Simulation summary

[r2SCAN+rVV10 with HSE06 band edges] 1T-zirconium disulfide, Al(Zr) defect, in the growth that favours it most (remark: further charges may be stable): E_form (E_F at midgap) = 1.06 eV
[r2SCAN+rVV10 with HSE06 band edges] TeSe5 (space group C2), N on Se's site, site 4c at 0.11 0.61 0.34, in the growth that favours it most: E_form (E_F at midgap) = 3.35 eV
[r2SCAN with HSE06 band edges] AgAuO2 (space group P21/c), v(Au) defect, in equilibrium with the phases into which the crystal would decompose (remark: further charges may be stable): E_form (E_F at midgap) = 2.80 eV
[r2SCAN with HSE06 band edges] Zn2TaN3 (space group Cmc21), N on Zn's site, in equilibrium with the phases into which the crystal would decompose: E_form (E_F at midgap) = 5.92 eV
[r2SCAN with HSE06 band edges] BaCuSeF (space group P4/nmm), La(Ba) defect, in the growth that favours it most (remark: further charges may be stable): E_form (E_F at midgap) = 0.99 eV
[r2SCAN with HSE06 band edges] CaAg2O4 (space group I41/a), H(i) defect, in equilibrium with the phases into which the crystal would decompose (remark: further charges may be stable): E_form (E_F at midgap) = 0.46 eV
[r2SCAN with HSE06 band edges] Ba2Si (dibarium silicide) (space group Pnma), Na(Ba) defect, site 4c at 0.15 0.25 0.58, in the growth that favours it most: E_form (E_F at midgap) = 0.53 eV
[r2SCAN+rVV10 with HSE06 band edges] Ge2P2S6 (space group Pc), v(P) defect, site 2a at 0.83 0.14 0.23, in the growth that favours it most (remark: further charges may be stable): E_form (E_F at midgap) = 1.65 eV